Simulation summary

Formula & Space group & Theory & Remark & Formation energy from the elements [eV per atom] \\
\hline
triclinic Hf$_{3}$STe$_{2}$Se$_{3}$ & P1 & rVV10 & - & -1.16 \\
LaAu2Sn2 & P21/m & DFT (PBEsol) & - & -0.67 \\
Ni2Ga2Si & P-3m1 & r2SCAN meta-GGA & - & -0.40 \\
trigonal ordered Hf$_{0.5}$Ti$_{0.5}$N & P$\bar{3}$m1 & SevenNet-0 (machine-learned potential) & - & -1.71 \\
rhombohedral KInCl$_{2}$ & R$\bar{3}$m & PBEsol+D3(BJ) & doubtful: it relaxed to a cell whose proportions differ from the given one's by over 8% & -1.35 \\
orthorhombic Ca$_{2}$GeAl & Cmcm & r2SCAN+D3(BJ)-ATM & - & -0.52 \\
monoclinic RbTaSI$_{4}$ & C2 & PET-OMAD-S (machine-learned potential) & - & -0.96 \\
orthorhombic VCr$_{2}$Co$_{6}$Al$_{3}$ & Immm & r2SCAN meta-GGA & - & -0.31 \\
cubic NaAg$_{3}$SnSe$_{4}$ & P$\bar{4}$3m & DFT (PBEsol) & - & -0.20 \\
Li2In2STe3 & C2 & HSE06 hybrid DFT & doubtful: it includes the strain energy of another functional's geometry & -0.83 \\
monoclinic TaAu$_{4}$ & C2/m & BEEF-vdW & - & 0.08 \\
orthorhombic SrCaZnGa & Amm2 & PET-OMat-S (machine-learned potential) & doubtful: it relaxed to a cell whose proportions differ from the given one's by over 8% & -0.31 \\
monoclinic NbPt & P2/m & PET-OMat-S (machine-learned potential) & - & -0.64 \\
trigonal AlIr$_{2}$Sn$_{2}$ & P$\bar{3}$m1 & DFT (PBEsol) & - & -0.40 \\
Li2B2ZrO6 & R-3m & MACE-MPA-0 (machine-learned potential) & - & -2.66 \\
orthorhombic MgZr$_{3}$Pt$_{2}$CuAl$_{2}$ & Amm2 & PET-OMat-S (machine-learned potential) & - & -0.74 \\
Ni2Ta4S7O5 & Amm2 & DFT (PBEsol) & - & -1.34 \\
FrCs2I3F6 & C2/m & r2SCAN+D4 & doubtful: it includes the strain energy of another functional's geometry & -2.08 \\
cubic MgYRh$_{4}$ & F$\bar{4}$3m & r2SCAN+rVV10 & - & -0.55 \\
trigonal ordered PbS$_{0.8}$Te$_{0.2}$ & P3m1 & r2SCAN meta-GGA & - & -0.50 \\
orthorhombic GePb$_{3}$C$_{3}$Sn & Amm2 & HSE06 hybrid DFT & - & 1.27 \\
rhombohedral Ta$_{2}$V$_{3}$Ge & R$\bar{3}$m & WC & - & -0.26 \\
orthorhombic Sc$_{3}$ZrN$_{4}$ & Cmmm & r2SCAN meta-GGA & - & -2.18 \\
Cs2Rb2OBr2 & I4/mmm & DFT (PBEsol) & - & -1.54 \\
monoclinic ordered Zr$_{0.5}$Ti$_{0.5}$Te$_{3}$ & Pm & rev-vdW-DF2 & - & -0.60 \\
orthorhombic Ca$_{3}$GeS$_{4}$ & Pmm2 & HSE06 hybrid DFT & - & -1.77 \\
tetragonal Nb$_{7}$Au & P4/mmm & MACE-MPA-0 (machine-learned potential) & - & -0.06 \\
tetragonal RhNi$_{3}$Zn$_{4}$ & P4/mmm & PET-OMat-S (machine-learned potential) & - & -0.29 \\
orthorhombic CuGe$_{2}$P$_{3}$ & Imm2 & r2SCAN meta-GGA & - & -0.14 \\
hexagonal ordered Na$_{0.5}$Li$_{0.5}$Se & P$\bar{6}$m2 & r2SCAN meta-GGA & doubtful & -0.98 \\
Cu2HgSnTe4 & I-42m & MACE-MPA-0 (machine-learned potential) & - & -0.18 \\
orthorhombic ordered Cd$_{0.5}$Mg$_{0.5}$S$_{0.75}$Se$_{0.25}$ & Pmm2 & PET-OMat-S (machine-learned potential) & - & -1.00 \\